Y5Rh2Sn (I4/mcm) / r²SCAN / electronic DOS at the Fermi energy: 0.91 per eV per atom